Simulation summary

monoclinic ZrO2 (space group P21/c), Ga on Zr's site next to Ga on Zr's site, charge -1, spin 1/2, about C1 symmetry, nucleus: O with 1 Ga at 1.91 Å and 2 Zr at 2.17 to 2.22 Å, 2.5 Å from the atom with the most spin / HSE (remark: this charge is never the stable one) / a_iso(¹⁷O): -25.9 MHz / anisotropic ¹⁷O hyperfine coupling constant b (A∥ = a + 2b): -20.0 MHz / CQ(¹⁷O): -4.00 MHz / asymmetry parameter η: 0.41 / site spin magnetisation (Voronoi-cell integration): 0.115 electrons / s-orbital spin population in the atom's PAW sphere: 0.004 electrons